orthorhombic W2C ((001) plane strained biaxially by -0.8%) was studied in PBE, where its density of states N(E) averaged over approximately E_F ± 0.4 eV equals 0.483 states/eV per atom, its strain-induced change in total energy equals 3.136 meV atom⁻¹ and its mean biaxial stress (tension positive) equals -4.898 GPa.

Within r2SCAN, ordered TiGe0.5Si1.5 (#21) (+5.4% shear deformation between [010] and [001]) is found to have a density of states N(E) averaged over approximately E_F ± 0.4 eV of 0.340 states/eV per atom, a strain-induced change in total energy of 11.11 meV atom⁻¹ and a shear stress of 4.484 GPa.

NbRh6Ge6 (P6/mmm) was studied in LDA, where its density of states N(E) averaged over approximately E_F ± 0.4 eV equals 0.478 states/eV per atom.

Within PBEsol, HfZr2NbO8 (#166) (under 7.5 GPa) (remark: doubtful) is found to have a density of states N(E) averaged over approximately E_F ± 0.4 eV of 0.314 states/eV per atom.